Formula, Case, Theory, Result
sapphire (aluminium oxide), "Cr replacing Al (CrAl), charge +1, spin 1, about C1 symmetry, nucleus: Al with 6 O at 1.85 to 1.96 Å, 3.27 Å from the atom with the most spin", DFT-HSE06, ²⁷Al nuclear quadrupole coupling constant (NQCC) -1.82 MHz; ηQ 0.77; local spin population from Voronoi analysis 0.003 electrons; s-projected spin magnetization within the atom's PAW sphere 0.001 electrons; Np↑ − Np↓ in the atom's PAW sphere 0.002 electrons; Nd↑ − Nd↓ in the atom's PAW sphere 0.001 electrons
w-aluminium nitride, "Zr–vacancy complex (ZrAl–VN), charge 0, spin 1, about Cs symmetry, nucleus: Al with 3 N at 1.89 to 1.92 Å, 2.84 Å from the atom with the most spin", r²SCAN on HSE06 geometries, ²⁷Al nuclear quadrupole coupling constant (NQCC) 6.60 MHz; local spin population from Voronoi analysis 0.202 electrons